Simulation summary

crystal  space group  case  theory  remark  result
cubic In$_2$O$_3$  -  Pd$_{\mathrm{In}}$ defect, charge 0, spin 1/2, on the In site with 6 O at a mean 2.18 Å, about Ci symmetry, nucleus: In with 6 O at 2.12 to 2.23 Å, 3.81 Å from the atom with the most spin, mean of 2 alike  PBEsol on HSE06 geometries  -  quadrupole coupling eQVzz/h of ¹¹⁵In -116 MHz; net spin on the atom (in its Voronoi cell) 0.001 electrons
zinc-blende GaAs  F$\bar{4}$3m  Se$_{\mathrm{As}}$-Va$_{\mathrm{As}}$ complex, total magnetic moment 1 μB for q = -1 and 0 μB for q = -2, metastable configuration at q = -1  HSE06  one charge is never the lowest (negative U); the same atoms are lower as another defect; it has rearranged away from the named sites; such values missed their lab check  emission width at 0 K (electron capture at charge -1) 0.15 eV; emission width at 0 K (hole capture at charge -2) 0.09 eV
polar orthorhombic (Pca21) ZrO2 with Ga on 6.25% of the cation sites and compensating vacancies on 1.56% of the O sites  -  (111) film at +1% biaxial strain, one quasi-random Zr30Ga2O63 cell, uniform polarization reversal with oxygen crossing the cation planes, through Pbcm  PBEsol  the same calculation in r2SCAN+rVV10 missed its lab check; real films switch at far lower fields  intrinsic coercive field from the path's steepest slope (forward) 14.6 MV/cm; intrinsic coercive field from the path's steepest slope (backward) 14.4 MV/cm
a-Ga-Zn-O (cation ratio Ga:Zn = 1:1)  -  O atom (bonded to 4 Zn; 2.90 Å from the defect) at an O vacancy holding one H (charge +1; as H on metal; the missing O was bonded to 2 Ga and 2 Zn; nearest metals Ga at 1.8 Å, Ga at 2.1 Å, Zn at 2.4 Å, Zn at 2.4 Å and Zn at 3.5 Å)  LAK on r2SCAN geometries  such values missed their lab check; a learned potential made the glass  quadrupole coupling C_Q of ¹⁷O 2.74 MHz
a-In-Zn-O (cation ratio In:Zn = 2:1)  -  48 In atoms, no defects, quench #6  LAK on r2SCAN geometries  such values missed their lab check, which had only other elements; a learned potential made the glass  mean size of the quadrupole coupling C_Q of ¹¹⁵In (over all) 183 MHz; mean size of the quadrupole coupling C_Q of ¹¹⁵In (over the 18 bonded to 5 O) 169 MHz; mean size of the quadrupole coupling C_Q of ¹¹⁵In (over the 28 bonded to 6 O) 193 MHz
N$_2$O* → NO* + N* on Ru(0001) precovered with 2.0 CH$_2$CHCHCH$_2$/nm²  -  in-plane cell area 1.02 nm²  optB88-vdW//rev-vdW-DF2  the same calculation in rev-vdW-DF2 missed its lab check on clean surfaces' barriers  activation barrier from the adsorbed reactant 0.11 eV; reverse activation barrier from the separately adsorbed products 2.14 eV; energy of the transition state relative to the gas-phase reactant -1.38 eV
rhombohedral LaAlO3  R-3c  Fe on Al's site, net spin 3 μB at charge +2 and 2 μB at charge +1  HISS  the spin is unsure; such values missed their lab check  emission width at 0 K (electron capture at charge +2) 0.50 eV
N-doped amorphous Ga-Zn-O (one N_O, Ga:Zn = 2:1)  -  per-site values, averaged  HSE06 (relaxed in HSE06)  a learned potential made the glass; not checked against measurements, and a related check on crystals missed  reaction energy of filling the O vacancy (negative if favourable) (from ½N2, charge 0 when empty and -1 when filled, Fermi level at the conduction band minimum) -0.68 eV; reaction energy of filling the O vacancy (negative if favourable) (from ½N2, charge +2 when empty and -1 when filled, Fermi level at the conduction band minimum) -1.71 eV